* tetragonal CoAgAsO4 [I-4]: r2SCAN+U CBM effective mass 0.38 m_0
* tetragonal RuNiZr4 [I422]: r2SCAN meta-GGA principal component of the electric field gradient at the zirconium site 8.41 ×10²¹ V/m², electric field gradient asymmetry η at the zirconium nucleus 0.91, abs(C_Q) for Zr 35.8 MHz, max. NQR freq. (Zr) 9.60 MHz, principal component of the electric field gradient at the nickel site -1.29 ×10²¹ V/m², electric field gradient asymmetry η at the nickel nucleus 0.00